DFT results

compound & symmetry & case & functional & calculated minimum direct energy gap [eV] \\
\hline
ScInAl2O6 & R3 & +1% biaxial strain in the (11-20) plane & PBE & 3.618 \\